DFT results

Calculations on SnSi$_{5}$ (I$\bar{4}$m2) with GGA-PBEsol yield a density of 4.138 g/cm³, a mean distance to the nearest neighbour of 2.483 Å, a lattice constant a of 4.852 Å, a lattice constant c of 8.833 Å, a mean distance from Sn to its 6 nearest neighbours of 2.800 Å and a mean distance from Si to its 6 nearest neighbours of 2.663 Å.

With GGA-PBEsol, we obtain for Nb$_{2}$MoB$_{6}$ (R$\bar{3}$m) a volume of 9 Å³ per atom.